Simulation summary

crystal  space group  case  theory  E_vac − E_VBM [eV]
MgCd4Se5  I-4  (100) surface, 4.8 Å film  HISS  6.8
Zn3Se2Te  Cc, No. 9  (010) slab, 12.3 Å thick film  PBEsol  5.5
AlNbO4  C2/c, No. 15  (010) slab, 10.1 Å thick film  HSE06  8.0
CsGeBiBr6  P312, No. 149  (11-20) slab, 7.3 Å thick film  HSE06  7.1